Calculated properties

| Compound | System | Method | Remark | Result |
|---|---|---|---|---|
| gas-phase negative ion formation via e⁻ + TaCl₂Br → TaCl₂⁻ + Br | - | ωB97M-V//ωB97X-D3(BJ) | not checked against measurements; a ground state's spin is unsure | 0 K thermochemical threshold energy 2.34 eV |
| β-Si₃N₄(0001) slab terminated by 6.0 NH₂ and 6.0 NH per square nanometer of surface | Hf atom (in C4H12HfN2; bonded to 2 N, and to 3 N of the surface) of the adsorbed product of the step N-H* + N-Hf(NMe2)3* → (N)2Hf(NMe2)2* + HNMe2 (earlier: Hf(NMe2)4 binds at N-H and loses NMe2 as HNMe2), surface concentration Γ = 0.67 nm⁻² | r2SCAN ΔSCF on r2SCAN+rVV10 geometries | not checked against measurements; the product may have lower forms; less sure for a transition metal in a compound | change in hafnium 4f7/2 binding energy from Hf bound to 4 N in tetrakis(dimethylamino)hafnium gas -0.93 eV; initial-state part of the Hf 4f7/2 shift (relative to Hf bonded to 4 N in gaseous Hf(NMe2)4) -0.06 eV; final-state (screening) part of the Hf 4f7/2 shift (relative to Hf bonded to 4 N in gaseous Hf(NMe2)4) -0.87 eV |
| amorphous TiSi2O6 | reaction Ti-O + H2O → Ti-OH + H-O of one molecule with one Ti-O bond, at one 1.75 Å bond picked for a low transition state, with the attacked Ti bonded to 4 O, and the leaving O to 2 Ti at an angle of 99° to the bond | transition-state theory on r2SCAN+rVV10 | not checked against measurements; a learned potential made the glass; other bonds change too; the attacked bond doesn't fully break; no tunnelling or back reaction | log10 of the attempt frequency in s⁻¹ at 25 °C, including the zero-point energy factor 14.4; log10 of the attempt frequency in s⁻¹ at 400 °C, including the zero-point energy factor 13.5; log10 of the attempt frequency in s⁻¹ at 900 °C, including the zero-point energy factor 13.2 |
| a-InGaZnO₄ (low density, 5.24 g/cc) | O atom (bonded to 2 Ga and 1 Zn; 3.53 Å from the defect) at interstitial H (charge +1; as a hydroxyl; nearest metals Zn at 2.7 Å, Zn at 2.7 Å, Zn at 2.7 Å, Zn at 3.5 Å and In at 3.8 Å) | r²SCAN | such values missed their lab check; a learned potential made the glass | ¹⁷O quadrupole coupling constant (C_Q) 5.95 MHz; electric field gradient asymmetry parameter 0.41 |
| interstitial H near the interface of amorphous HfO2 on amorphous InGaZn4O7 | 4.7 Å into the amorphous HfO2 from interface 1, bonded to 1 O at charge +1, bonded to 3 Hf at charge -1 | HSE | one site in one model; this method missed its lab check | isotropic 1H hyperfine splitting constant of the atom bearing the most spin density, in the 0 charge state 828.3 MHz |
| Mo(110), with half a layer of O in threefold hollows (2×1) | reacted SiMe3(OEt) (split into C3H9Si (on O) and C2H5O (on Mo)), coverage 0.89 per nm² | r2SCAN on r2SCAN+rVV10 geometries | other products may be lower | work function with the adsorbate present 3.92 eV |
| hydroxylated rutile SnO2(110), with 4.7 terminal OH and 4.7 bridging OH per nm², after adsorbing 1.6 HF per nm² | lateral cell area of 1.29 nm² | r2SCAN+rVV10 | sensitive to the slab's thickness | Bader charge state (average net charge) of newly added F attached to 1 Sn -0.76 e; mean F-Sn bond length for added F bonded to 1 Sn 1.976 Å |
| clean, distorted cubic TaN(100) surface | Si atom (bonded to N and 3 C) of intact adsorbed SiMe3(NMe2), surface concentration Γ = 0.65 nm⁻² | r2SCAN+rVV10 | the thin slab distorts; the surface is metastable, as it has a lower form; at best metastable, as a reacted form is lower | r(Si-N) 1.82 Å; minimum Si–C bond length 1.87 Å; largest bond length d(Si–C) 1.88 Å; vertical position with respect to the top non-H surface atom prior to adsorption 2.7 Å |
| Er-substituted wurtzite GaN (41.7% cation-site substitution) | stress-free, Ga₂₈Er₂₀N₄₈ SQS supercell, one configuration | LDA | not checked against measurements | c-axis longitudinal speed of sound under open-circuit conditions 5.34 km/s |
| thermal ALD of RhSi on Si-terminated MnP-type RhSi(011) (axes b < a < c) from Rh(C2H4)2Cp, then SiH4, then H2 | doses: 10 Pa for 2 s then 100 Pa for 10 s then 100 Pa for 10 s, with 5 s purges | a mean-field microkinetic model on optB88-vdW//rev-vdW-DF2 (worse than guessing on published processes) | this model missed its lab check; the model has no sink for the precursor's carbon, so any that stays limits growth | lower limit of the ALD temperature window (scanned from 50 to 400 °C) 325 °C |
| c-boron nitride | Mg_B center, q = +1, spin state 2S = 2 | r²SCAN | rough, as its spin state depends on the k-points; sensitive to a small gap between the defect's levels | smallest eigenvalue of the on-site force-constant matrix of Mg 24.9 eV/Å²; middle eigenvalue of the on-site force-constant matrix of Mg 24.9 eV/Å²; on-site force constant of Mg along the stiffest direction 29.3 eV/Å² |
| electron-induced heterolytic cleavage MoClI → MoCl⁺ + I⁻ in the gas phase | - | ωB97M-V//ωB97X-D3(BJ) | not checked against measurements | 0 K thermochemical threshold energy 7.63 eV |
| gaseous WH(SiHCl2)Cp2 | - | ωB97X-D3(BJ) | - | μ_tot 6.13 D |
| fluorinated (0001)-oriented alpha-phase Al₂O₃, fluorine areal density 15.3×10¹⁴ cm⁻² | top Al atom (originally bonded to 3 O and 3 F) carrying 2 acac (the surface has 2 F fewer), lateral cell area of 1.37 nm² | r2SCAN+rVV10 | a state may be metastable | Bader net atomic charge (NAC) of Al 2.61 e; total net charge on the ligands (Bader) -1.66 e; outward shift of the Al atom 2.77 Å; bond length from the Al atom to its nearest bonded surface atom 1.76 Å; number of surface atoms still bonded to the Al atom 1 |
| removal of one fluorine atom from an isolated LaOF molecule to leave LaO | - | B2GP-PLYP-D3(BJ)//ωB97X-D3(BJ) | not checked against measurements | BDE(0 K) 6.03 eV |
| Sr-doped monoclinic HfO₂ (P21/c) with Sr on 3.12% of cation sites and charge-compensating vacancies on 1.56% of O sites | coherent with the (111) plane of the polar phase at -1% biaxial strain, in its own most stable orientation, one SQS supercell (Hf₃₁SrO₆₃) | GGA-PBEsol | not checked against measurements; the monoclinic phase is strongly distorted | tr(ε^S)/3 (static, relative) 22.8; clamped static ε⊥, with the long axis at approx. 55° and the twofold axis at approx. 55° to the film normal and the normal within its acute angle 21.2; average high-frequency dielectric constant ε∞ 4.89; lowest principal low-frequency permittivity at constant strain, electronic plus ionic 16.1; middle principal static relative permittivity at fixed strain 22.0; maximum principal value of the clamped static dielectric tensor (constant strain) 30.4 |